Task: estimate the DFT-r2SCAN result for Al7Sb5As2 (R3m, rhombohedral) (+2% biaxial strain in the (0001) plane).
Answer: directionally averaged hole effective mass (harmonic mean) 0.249 m_e, elastic strain energy 8.720 meV per atom and mean in-plane stress (negative in compression) 2.458 GPa

Task: estimate the optB88-vdW result for Na4CdAs2 (R-3m) (+1.2% biaxial strain in the (0001) plane).
Answer: directionally averaged hole effective mass (harmonic mean) 0.638 m_e, elastic strain energy 1.370 meV per atom and mean in-plane stress (negative in compression) 0.625 GPa

Task: estimate the DFT-PBEsol result for MgCd4Se5 (I-4, tetragonal).
Answer: directionally averaged hole effective mass (harmonic mean) 0.222 m_e, shear modulus (VRH average) 15.08 GPa, Young's modulus (Voigt–Reuss–Hill average) 41.20 GPa, single-crystal elastic constant C11 67.46 GPa and single-crystal elastic constant C12 40.60 GPa

Task: estimate the DFT-r2SCAN result for CdHg2Zn2S5 (R3m).
Answer: directionally averaged hole effective mass (harmonic mean) 0.336 m_e

Q: What does DFT-r2SCAN give for silver thiogallate (AgGaS2) (P3m1, trigonal) (-1.5% uniaxial strain along [11-20])?
A: The directionally averaged hole effective mass (harmonic mean) is 0.622 m_e, the elastic strain energy is 0.711 meV per atom and the uniaxial normal stress (compression negative) is -0.763 GPa.

Task: estimate the DFT (LDA) result for C14H12Ag2F6N4O4 (P-1, triclinic).
Answer: directionally averaged hole effective mass (harmonic mean) 2.891 m_e

Q: What does DFT-PBEsol give for Ir2Sn2SeS (Pc) (+1.2% biaxial strain in the (010) plane) (remark: doubtful)?
A: The directionally averaged hole effective mass (harmonic mean) is 0.340 m_e.

Q: What does DFT-r2SCAN give for Sr2BiSbO6 (R-3, rhombohedral)?
A: The directionally averaged hole effective mass (harmonic mean) is 1.050 m_e.

Q: What does DFT-PBEsol give for Be3HgZn3Se7 (R3m) (on the lattice of Be3HgZn3S7)?
A: The directionally averaged hole effective mass (harmonic mean) is 0.502 m_e.

Task: estimate the WC result for BaSr2ZnTe4 (P2/m).
Answer: directionally averaged hole effective mass (harmonic mean) 0.213 m_e

Task: estimate the DFT-PBEsol result for AsInS2 (R3m, rhombohedral) (remark: doubtful).
Answer: directionally averaged hole effective mass (harmonic mean) 0.685 m_e

Task: estimate the DFT-r2SCAN result for magnesium orthogermanate (Mg2GeO4) (I4/mmm, tetragonal).
Answer: directionally averaged hole effective mass (harmonic mean) 1.250 m_e and optical transition energy (median) 11.52 eV

Q: What does PBEsol+D3(BJ) give for C8H12 (C2/c) (at 4 GPa)?
A: The directionally averaged hole effective mass (harmonic mean) is 4.351 m_e.

Q: What does rMGGAC give for Cs3NaSe4 (Immm)?
A: The directionally averaged hole effective mass (harmonic mean) is 1.292 m_e.

Task: estimate the DFT-r2SCAN result for Sr2TeSe2 (I4/mmm, tetragonal).
Answer: directionally averaged hole effective mass (harmonic mean) 0.593 m_e

Task: estimate the rVV10 result for C2N2Se3 (Pnma, orthorhombic) (at 3 GPa) (remark: doubtful).
Answer: directionally averaged hole effective mass (harmonic mean) 1.027 m_e

Task: estimate the DFT-r2SCAN result for CdBiAsO5 (P-1, triclinic) (+1.5% biaxial strain in the (001) plane) (remark: doubtful).
Answer: directionally averaged hole effective mass (harmonic mean) 2.517 m_e

Task: estimate the DFT (LDA) result for Ta2Pd2AlIn (P-4m2) (remark: doubtful: the gap is so narrow that the bands may be inverted).
Answer: directionally averaged hole effective mass (harmonic mean) 0.141 m_e

Task: estimate the DFT-PBEsol result for Rb3NbO4 (I-42m, tetragonal) (+4.5% biaxial strain in the (100) plane) (remark: doubtful).
Answer: directionally averaged hole effective mass (harmonic mean) 3.632 m_e

Task: estimate the LAK result for Sb4N6Se (Pnnm).
Answer: directionally averaged hole effective mass (harmonic mean) 1.958 m_e

Task: estimate the N12 result for InAl4N5 (Imm2, orthorhombic) (remark: doubtful).
Answer: directionally averaged hole effective mass (harmonic mean) 1.158 m_e

Task: estimate the SCAN result for β-bismuth(III) oxide (+0.5% biaxial strain in the (001) plane).
Answer: directionally averaged hole effective mass (harmonic mean) 2.130 m_e

Task: estimate the DFT-PBEsol result for Al5PSb4 (I-4, tetragonal).
Answer: directionally averaged hole effective mass (harmonic mean) 0.231 m_e, shear modulus (VRH average) 31.37 GPa, Young's modulus (Voigt–Reuss–Hill average) 79.97 GPa, single-crystal elastic constant C11 94.73 GPa and single-crystal elastic constant C12 38.04 GPa

Task: estimate the TASK result for GaBiV2O8 (P-1) (remark: doubtful).
Answer: directionally averaged hole effective mass (harmonic mean) 1.731 m_e